r²SCAN, against HSE06's band edges predicts that a tin-on-antimony substitution in Zn2Si2SbAs3 [C2] has a defect's deepest level, from the nearer band edge of 0.44 eV, a defect's acceptor level, above the valence-band top of 0.44 eV, a defect's classical barrier to capture of 1.48 eV and a peak energy of the acceptor's emission of 0.83 eV. r²SCAN+U gives the (42-1) surface of Sr2MnSn2O8 [C2/m] a surface energy of 1.0 J/m².